DFT results

| compound | space group | case | theory | remark | result |
|---|---|---|---|---|---|
| orthorhombic ScNbO4 | Cmmm | +0.8% uniaxial strain along [100] | GGA-PBEsol | - | lowest optical phonon frequency at Γ (imaginary shown as negative) -99.73 cm⁻¹; mean electronic dielectric constant ε∞ 5.837; direction-averaged n(0) 2.416 |
| monoclinic Fe2Ir4Pt3 | C2/m | - | PET-OMat-S (machine-learned potential) | not the ground state | lowest optical phonon frequency at Γ (imaginary shown as negative) 83.18 cm⁻¹ |
| tetragonal MoWO6 | P4mm | - | vdW-DF | - | lowest optical phonon frequency at Γ (imaginary shown as negative) -154.9 cm⁻¹ |
| cubic RbKZnS | F-43m | - | HSE | - | lowest optical phonon frequency at Γ (imaginary shown as negative) 65.34 cm⁻¹ |
| tetragonal Ta2Pt2AlIn | P-4m2 | - | LDA | - | lowest optical phonon frequency at Γ (imaginary shown as negative) 110.4 cm⁻¹ |
| tetragonal Y2MgAl | P4/mmm | - | PET-OMat-S (machine-learned potential) | - | lowest optical phonon frequency at Γ (imaginary shown as negative) 108.1 cm⁻¹ |
| tetragonal Sc3Mn2Ag | P4/mmm | - | r²SCAN | doubtful: it relaxed to a cell whose proportions differ from the given one's by over 8% | lowest optical phonon frequency at Γ (imaginary shown as negative) 90.29 cm⁻¹ |
| orthorhombic Re5Al | Cmmm | - | GGA-PBEsol | - | lowest optical phonon frequency at Γ (imaginary shown as negative) 66.35 cm⁻¹ |
| tetragonal V2CrMo | P4/mmm | - | GGA-PBEsol | - | lowest optical phonon frequency at Γ (imaginary shown as negative) 224.8 cm⁻¹ |
| orthorhombic Ca5Ga2P4 | Cmce | - | PET-OMat-S (machine-learned potential) | - | lowest optical phonon frequency at Γ (imaginary shown as negative) -25.46 cm⁻¹ |
| Pd8Cd | I4/mmm | - | GFN1-xTB (tight binding) | - | lowest optical phonon frequency at Γ (imaginary shown as negative) 68.22 cm⁻¹ |
| monoclinic W2GeSn3 | Cm | - | PET-OMAD-S (machine-learned potential) | - | lowest optical phonon frequency at Γ (imaginary shown as negative) 92.73 cm⁻¹ |
| trigonal AgIn2LaBi2 | P-3m1 | - | MACE-MPA-0 (machine-learned potential) | - | lowest optical phonon frequency at Γ (imaginary shown as negative) 35.77 cm⁻¹ |
| cubic VCu3 | Pm-3m | - | MACE-MPA-0 (machine-learned potential) | - | lowest optical phonon frequency at Γ (imaginary shown as negative) 137.3 cm⁻¹ |
| monoclinic Na2MgSnSSe3 | Cm | - | GGA-PBEsol | - | lowest optical phonon frequency at Γ (imaginary shown as negative) 50.08 cm⁻¹ |
| tetragonal Cs2InCl5 | P4/mmm | - | GGA-PBEsol | - | lowest optical phonon frequency at Γ (imaginary shown as negative) 36.55 cm⁻¹; mean electronic dielectric constant ε∞ 2.751; direction-averaged n(0) 1.659 |